{"compound": "Th4NiC2N2", "space_group": "I4/mmm", "method": "r2SCAN meta-GGA", "theoretical band gap Eg [eV]": 0.00}
{"compound": "rhombohedral YScO3", "space_group": "R-3, no. 148", "method": "HSE06 hybrid DFT", "theoretical band gap Eg [eV]": 6.21, "experimental value": "YScO3 (phase not stated): band gap 5.8 eV (film, co-sputtered on Ge)"}
{"compound": "tetragonal CuAl3As2Se2", "space_group": "P-4m2, no. 115", "method": "HSE06 hybrid DFT", "theoretical band gap Eg [eV]": 2.03}
{"compound": "orthorhombic Li3(B2H7)(BH4)2", "space_group": "Cmmm, no. 65", "method": "r2SCAN meta-GGA", "theoretical band gap Eg [eV]": 6.15}